Calculated properties

Co(0001) with adsorbed SiH3 and no other surface species or termination layer, non-dissociative adsorption, θ = 1.19 nm⁻²; rev-vdW-DF2; shortest bond from adsorbate Si to surface Co: 2.23 angstrom
SiHCl/CoSi2(110) with mixed Co/Si termination; rev-vdW-DF2; shortest Si–Co bond length between adsorbate and surface: 2.25 angstrom; shortest bond from adsorbate Si to surface Si: 2.39 angstrom; Si–H bond length in the adsorbate: 1.49 angstrom; Si–Cl bond length in the adsorbate: 2.08 angstrom